Computed values

DFT (PBEsol) run on β-Ge3N4, +1.5% biaxial strain in the (0001) plane, other dimensions held (remark: doubtful) finished: direction-averaged hole mass mh (harmonic mean) = 3.991 m0, strain energy Es = 7.062 meV per atom
DFT (PBE) run on KMgYN2 (P-4m2), at 3 GPa finished: direction-averaged hole mass mh (harmonic mean) = 2.474 m0
SCAN run on Cu4In3AlO8 (P2/m), at 4 GPa (remark: doubtful) finished: direction-averaged hole mass mh (harmonic mean) = 3.163 m0
GLLB-SC run on PbGe2Te3 (Immm) (remark: doubtful) finished: direction-averaged hole mass mh (harmonic mean) = 0.080 m0
DFT (PBE) run on YInH6O6 (P-6) (remark: doubtful) finished: direction-averaged hole mass mh (harmonic mean) = 1.154 m0
DFT (PBEsol) run on ZnGe3O7 (C2) finished: direction-averaged hole mass mh (harmonic mean) = 1.562 m0
r2SCAN meta-GGA run on CaAl2SnO6 (R32) (remark: doubtful) finished: direction-averaged hole mass mh (harmonic mean) = 1.907 m0
SCAN run on Sc2InBiO6 (Cm) finished: direction-averaged hole mass mh (harmonic mean) = 1.743 m0
DFT (PBEsol) run on HfGeSi4N8 (Pm), +2.4% biaxial strain in the (001) plane finished: direction-averaged hole mass mh (harmonic mean) = 1.217 m0, strain energy Es = 13.99 meV per atom, mean in-plane stress σ∥ (positive = tensile) = 7.798 GPa
LDA+SOC run on half-Heusler TaFeSb, +3% uniaxial strain along [110], other dimensions held (remark: doubtful) finished: direction-averaged hole mass mh (harmonic mean) = 1.002 m0
GLLB-SC run on ordered TiPtGe0.5Si0.5 (R3m), +2% biaxial strain in the (11-20) plane, other dimensions held finished: direction-averaged hole mass mh (harmonic mean) = 0.656 m0
optB88-vdW run on Cd3Zn3S5Se (Cm), -0.5% biaxial strain in the (001) plane finished: direction-averaged hole mass mh (harmonic mean) = 0.358 m0
r2SCAN meta-GGA run on Ca2TiPbO6 (Amm2) (remark: doubtful) finished: direction-averaged hole mass mh (harmonic mean) = 0.962 m0
DFT (PBEsol) run on In5GaAl2N8 (Cm), -3.6% biaxial strain in the (001) plane, other dimensions held finished: direction-averaged hole mass mh (harmonic mean) = 0.345 m0, strain energy Es = 41.63 meV per atom, mean in-plane stress σ∥ (positive = tensile) = -14.40 GPa
RPBE run on PbSi2N4 (P21/m) (remark: doubtful) finished: direction-averaged hole mass mh (harmonic mean) = 1.629 m0
DFT (PBEsol) run on ordered GaTe0.25Se0.5S0.25 (Cm), +2.4% biaxial strain in the (001) plane, other dimensions held finished: direction-averaged hole mass mh (harmonic mean) = 0.323 m0